{"formula": "Cl at the Σ7 (321)[-111] symmetric tilt grain boundary in fcc Cu", "case": "one solute atom per 0.96 nm²", "xc": "DFT-PBEsol", "remark": "only its sign in r2SCAN was checked against measurements", "Rice-Wang change in work of separation per solute atom, solute left in its as-cleaved position (negative if embrittling) [eV]": -2.37}
{"formula": "Sn at the Σ5 (001) twist boundary in body-centred cubic Mo", "case": "solute coverage of one atom per 0.99 nm²", "xc": "RPBE", "remark": "only its sign in r2SCAN was checked against measurements", "Rice-Wang change in work of separation per solute atom, solute left in its as-cleaved position (negative if embrittling) [eV]": -1.38}
{"formula": "tungsten at the coincidence-lattice interface of molybdenum (110) with the titanium-terminated (111) face of TiN", "case": "solute coverage 1 atom per 0.98 nm², 14:13 coincidence cell, 0.8° rotation, TiN strained 0.2% and -2.7%", "xc": "DFT-PBEsol", "remark": "the same calculation in r2SCAN missed its lab check; an idealized interface, with no sites tried inside the TiN", "change in ideal work of separation per segregant atom, Rice-Wang thermodynamic model, segregant on the TiN fracture surface (negative if embrittling) [eV]": 2.93}
{"formula": "Ag-for-Al substitution at the Σ5 (310)[001] symmetric tilt grain boundary in RuAl of CsCl type", "case": "solute coverage of one atom per 0.84 nm²", "xc": "DFT-r2SCAN", "remark": "not checked against measurements", "Rice-Wang change in work of separation per solute atom, solute left in its as-cleaved position (negative if embrittling) [eV]": -0.09, "change in ideal work of separation per area, solute remaining where cleavage leaves it [J m⁻²]": -0.02, "E_seg^FS (substitutional in bulk RuAl → as-cleaved surface site, negative = bound) [eV]": -1.76}
{"formula": "Rh (fcc) sigma-7 (321)[-111] symmetric tilt grain boundary with N solute", "case": "solute coverage of one atom per 0.81 nm²", "xc": "DFT-PBEsol", "remark": "only its sign in r2SCAN was checked against measurements", "Rice-Wang ΔW_sep per solute, most favorable free-surface site on either side of the fracture (< 0 embrittling) [eV]": -1.48}
{"formula": "Ti in fcc Ir at the Σ = 11 symmetric tilt boundary, GB plane (113), rotation axis [1-10]", "case": "solute coverage of one atom per 0.86 nm²", "xc": "RPBE", "remark": "only its sign in r2SCAN was checked against measurements", "Rice-Wang ΔW_sep per solute, most favorable free-surface site on either side of the fracture (< 0 embrittling) [eV]": -0.12}
{"formula": "Sn at the Cu(111)/TiN(111) coincidence interface with Ti-terminated TiN", "case": "solute coverage 1 atom per 0.66 nm², 4:3 coincidence cell, 30° rotation, TiN strained -2.4% and -2.4%", "xc": "RPBE", "remark": "the same calculation in r2SCAN missed its lab check; an idealized interface, with no sites tried inside the TiN; the conductor would break within itself first", "change in ideal work of separation per segregant atom, Rice-Wang thermodynamic model, segregant on the Cu fracture surface (negative if embrittling) [eV]": -0.78}
{"formula": "Pd at the coincidence interface between Cu(111) and bcc Ta(110)", "case": "Γ = 1/0.78 atoms/nm², 14:10 interface supercell, twisted by 10.2°, Ta lattice strained 3.1% and -2.7%", "xc": "DFT-r2SCAN", "remark": "this method missed its lab check; an idealized interface, with no sites tried inside the Ta; the conductor would break within itself first", "change in ideal work of separation per segregant atom, Rice-Wang thermodynamic model, segregant on the Cu fracture surface (negative if embrittling) [eV]": 0.22, "change in ideal work of separation per area, solute remaining on the Cu surface [J m⁻²]": 0.05}